Within B2GP-PLYP-D3(BJ)//ωB97X-D3(BJ), the gas-phase dissociative ionization e⁻ + C2HF3 → CF2=CH + F⁺ + 2 e⁻ (parent molecule: trifluoroethylene) (remark: this method's mean absolute error is over its lab check's limit) is found to have a thermochemical threshold energy at 0 K of 22.44 eV. Within PBEsol on HSE06 geometries, a pair made of an oxygen-on-nitrogen substitution and a nitrogen vacancy (O_{N}–V_{N}) in aluminium nitride (charge -1, spin 1/2, about Cs symmetry, nucleus: Al with 3 N at 1.92 to 1.93 Å and 1 Al at 2.61 Å, 2.61 Å from the atom with the most spin) (remark: the isotropic part lacks core polarization) is found to have an isotropic ²⁷Al hyperfine coupling a of -26.3 MHz and an axial ²⁷Al hyperfine coupling b (A∥ = a + 2b) of 1.94 MHz. N on O's site next to Si on Hf's site in HfO2 in Pca21 (in its lowest form at each charge) was studied in HSE06 (remark: not checked against measurements), where its relaxation volume (charge +1, Fermi level at the valence band top) equals 2.2 Å³, its relaxation volume (charge +1, Fermi level at the conduction band bottom) equals 3.6 Å³, its slope of the formation energy with tensile biaxial strain in the (001) plane (charge +1, Fermi level at the valence band top) equals 15 meV/% and its slope of the formation energy with tensile strain under uniaxial stress along [100] (charge +1, Fermi level at the valence band top) equals -23 meV/%. Within harmonic transition-state theory on RPBE//rev-vdW-DF2, the reaction CHNH* → CNH* + H* on Si/Ti-terminated Ti5Si3(0001) (remark: its magnetic state may differ from rev-vdW-DF2's; the program warned about an electronic state; the barrier may be too low, as DFT didn't follow the whole path) is found to have a log10 of the forward rate constant in s⁻¹ (200 °C) of 3.1, a log10 of the forward rate constant in s⁻¹ (300 °C) of 5.0, a log10 of the forward rate constant in s⁻¹ (400 °C) of 6.3 and a log10 of the backward rate constant in s⁻¹ (300 °C, per site at unit coverages) of -0.7. Within r²SCAN+rVV10, the reaction SbCl3(g) → SbCl2* + Cl* (dissociative adsorption) at two neighbouring rebonded atoms at a step's foot (bare Si and bare Si) on Si(001)-(2×1):H surface with SB steps of the rebonded type, bare only at the reaction site (4.73 nm² simulation cell) (remark: not checked against measurements) is found to have a reaction energy (from the separated reactants to the product) of -3.08 eV. Within rev-vdW-DF2//r²SCAN+rVV10, F-containing a-Al2O3 after O → 2 F exchange at 2.7 O/nm² (rearranged structure) (in-plane supercell area: 1.11 nm2) (remark: one patch of a glass that a learned potential made) is found to have a shift of the vacuum level from the unmodified surface (against the potential deep in the slab) of 0.24 eV. a slab model of the tetragonal Hf0.5Zr0.5O2 (001) surface (P42/nmc, free-standing, 2 cation layers) (hkl for a 3.6 × 3.6 × 5.2 Å cell, Hf/Zr planes alternating, 2 × (O → 2 F) per face per 26 Å²) was studied in HSE06 on r²SCAN+rVV10 geometries (remark: not checked against measurements; the film left that phase as it relaxed, and what it became depends on the search; the k-mesh can miss a band edge), where its ionisation energy (mean of both faces) equals 8.90 eV, its electron affinity (mean of both faces) equals 2.83 eV and its theoretical band gap (counting any surface states) equals 6.07 eV. Within r²SCAN, a near-interface H_i at the GaN(0001)/pseudomorphic Al0.25Ga0.75N interface (5.0 Å into the Al0.25Ga0.75N from interface 1, the Ga face, (0001), of GaN against Al0.25Ga0.75N, bonded to 1 Ga + 1 N at charge +1, bonded to 1 Al + 2 Ga at charge -1) (remark: one site in one model; one charge is only metastable; the same calculation in HSE06 missed its lab check) is found to have a transition level above valence band of GaN (+1/0) of 3.00 eV. Within PBEsol, a 2-atom Rh cluster on TiN(111), with a full layer of O in the places of the next N, and H on one O in three (no reaction with the surface) (remark: the same calculation in r2SCAN+rVV10 missed its lab check; rests on an intact structure that is metastable against reacting with the surface; an idealized termination) is found to have an energy of the heaped or upright form less the flat-lying form of 0.47 eV. a near-interface Ge dangling bond backed by three Ge, Al2O3 on Ge(001) (0.6 Å into the Ge from interface 2, the lower (001) face of Ge against Al2O3, total charge 0, reaction: Ge• + H2O → Ge-OH + H) was studied in r²SCAN (remark: one path at one site in one model; the bonds that change differ from those named; the released atom ends up bonded, not free; the start is hardly a minimum; only H's modes are counted, with one too many at the saddle; not checked against measurements), where its zero-point correction to the forward barrier (with hydrogen) equals -0.055 eV, its zero-point correction to the forward barrier (with deuterium) equals -0.039 eV, its zero-point correction to the reverse barrier (with hydrogen) equals -0.061 eV, its zero-point correction to the reverse barrier (with deuterium) equals -0.043 eV, its zero-point correction to the reaction energy (with hydrogen) equals 0.006 eV and its zero-point correction to the reaction energy (with deuterium) equals 0.004 eV. An N atom (bonded to 3 H, and to Al of the surface) of intact adsorbed NH3 on clean Al(111) (surface coverage 0.91 nm⁻²) was studied in r²SCAN ΔSCF on r²SCAN+rVV10 geometries (remark: its lab check passed, but had no case like this), where its core-level N 1s binding energy (from the Fermi level, calibrated to one measured line) equals 400.85 eV. Within r²SCAN+rVV10, tricarbonyl(cycloheptatriene)molybdenum adsorbed on a full inhibitor layer of acetic acid (bound by AcOH + OH* → C2H3O2* + H2O; 3.4 per nm²), less one molecule per cell, on a-SiO2 with a surface OH coverage of 4.1 per nm² (1.45 nm² periodic slab model) (remark: one patch of a glass that a learned potential made; the slab has a lower form) is found to have a shortest distance from the molecule's H to an inhibitor's O of 2.36 Å, a height of the precursor's Mo above the undisturbed layer's top heavy atom of 0.1 Å and a net Bader charge of the adsorbed molecule of 0.00 e. Within ωB97X-D3(BJ), gaseous WOBr4⁻ (doublet, anion of: tetrabromooxotungsten) is found to have a zero-point energy of 0.183 eV, a lowest harmonic wavenumber of 27 cm-1 and a highest harmonic wavenumber of 1086 cm-1. Within RPBE + transition-state theory with r²SCAN vibrations, Lu-Si divacancy in LuSi in Cmcm (remark: the same calculation in r2SCAN missed its lab check on diffusion in compounds; a lower path may exist) is found to have a log10 of the defect's own diffusion coefficient in cm²/s at 300 °C (along a) of -15.6. A surface Si atom (bonded to 4 Ni and Si, and to F of the adsorbate; 0.1 Å above the adsorbate-free surface's top heavy atom) beside reacted hexafluorobutadiene (split into C4F5 (on Ni and Si) and F (on Si)) on clean NiSi(010) surface (indexed in Pnma with b as the shortest axis) (surface coverage 0.89 nm⁻²) was studied in PBEsol ΔSCF on r²SCAN+rVV10 geometries (remark: its lab check passed, but had no case like this; the thin slab distorts; the surface is metastable, as it has a lower form; other products may be lower), where its core-level Si 2p3/2 binding energy (from the Fermi level, calibrated to one measured line) equals 100.32 eV and its core-level Si 2p3/2 binding-energy shift (relative to the substrate's own line) equals 0.55 eV. wurtzite-structure AlN containing 4.17 at.% calcium and 4.17 at.% germanium relative to total cations (relaxed lattice parameters and positions (zero stress), one Al44Ca2Ge2N48 SQS, no configurational averaging) was studied in r²SCAN (remark: not checked against measurements), where its lattice constant a equals 3.135 Å and its lattice constant c equals 5.018 Å. Within rev-vdW-DF2, an ordered monolayer of the phosphonic acid C8H19O3P (R-PO(OH)2 → RPO3H* + ½ H2, R = octyl) on clean Cu(111) (5.21 molecules/nm², 2 per cell) (remark: not checked against measurements) is found to have a reaction energy per molecule (from the uncoated surface and the gas, negative if favourable) of -1.87 eV, a reaction energy per area (from the uncoated surface and the gas, negative if favourable) of -9.7 eV/nm² and a work function of the uncoated surface of 5.07 eV. Within transition-state theory on rev-vdW-DF2//r²SCAN+rVV10 (no better than guessing on published processes), the initial uptake of MoCl5 after the inhibitor benzenethiol (100 Pa; a full layer wherever it stays) on Mo(110) (clean) vs. a-SiO2 (4.1 OH nm⁻²) (at 10 Pa precursor) (remark: this method missed its lab check on sticking probabilities; first steps on ideal surfaces, not a film's selectivity; one patch of a glass that a learned potential made; the slab has a lower form; this approach missed its lab check on selectivity; uptake on Mo(110) may be too high; uptake on SiO2 may be too low) is found to have a log10 of the uptake rate on Mo(110) over that on SiO2 (250 °C) of 2.0, a log10 of the uptake rate on Mo(110) over that on SiO2 (400 °C) of 2.5 and a log10 of the uptake rate on Mo(110) over that on SiO2 (550 °C) of 2.8. Within r²SCAN-D4//ωB97X-D3(BJ), CF3OCF2⁺ formation from gas-phase CF3OCHF2 (e⁻ + CF3OCHF2 → CF3OCF2⁺ + H + 2e⁻) (parent molecule: difluoromethyl trifluoromethyl ether) is found to have a thermochemical threshold energy at 0 K of 12.33 eV. Within HISS, a Ga vacancy near the interface of amorphous Al2O3 on amorphous InGa3Zn2O8 (2.2 Å into the amorphous InGa3Zn2O8 from interface 1) (remark: one site in one model; a metastable level in HSE06; the defect moves or rebonds away from this site; the same calculation in HSE06 missed its lab check) is found to have a transition level above valence band of amorphous InGa3Zn2O8 (-2/-3) of 2.06 eV. A chromium-on-silicon substitution (Cr_{Si}) in 4H-carborundum (k configuration on the Si sublattice, M(q = -1) = 3 μ_B, M(q = -2) = 4 μ_B) was studied in HISS (remark: such values missed their lab check), where its vertical emission energy if radiative (electron capture at charge -1) equals 0.06 eV, its vertical photoionization energy (electron release from charge -2) equals 0.86 eV, its vertical emission energy if radiative (hole capture at charge -2) equals 2.82 eV and its vertical photoionization energy (hole release from charge -1) equals 3.63 eV. Within r²SCAN ΔSCF on r²SCAN+rVV10 geometries, a surface O atom (bonded to 3 In; 0.6 Å below the surface's top heavy atom; one of 9 alike) of fluorinated bixbyite In2O3(111), with 3.4 bridging F per nm² (remark: its lab check passed, but had no case like this) is found to have a core-level O 1s binding energy (from the vacuum level, calibrated to one measured line) of 535.25 eV, a core-level O 1s binding-energy shift (relative to the substrate's own line) of -0.14 eV, an initial-state part of the O 1s shift (relative to the substrate's own line) of -0.17 eV and a final-state (screening) part of the O 1s shift (relative to the substrate's own line) of 0.03 eV. the reaction Ru(EtCp)(dmpd)* → Ru(EtCp)* + dmpd* on Ru(0001) precovered with 5.0 O per nm² (1.59 nm² cell, dmpd: 2,4-dimethylpentadienyl) was studied in RPBE//rev-vdW-DF2 (remark: the barrier may be too high, as the path starts above the reactants' lowest state; the path may rise further; only an estimate, as no saddle converged; the reactant is unbound in this method, so this means little), where its activation barrier from the adsorbed reactant equals 2.82 eV. Within CCSD(T)//ωB97X-D3(BJ), gaseous GeH2(NH3) (name: amminedihydridogermanium) (remark: not checked against measurements) is found to have a vertical ionization energy of 7.98 eV, an adiabatic ionization energy of 7.36 eV, an adiabatic electron affinity (the anion is in loosely held pieces) of 0.41 eV and an anion vertical detachment energy (the anion is in loosely held pieces) of 1.29 eV.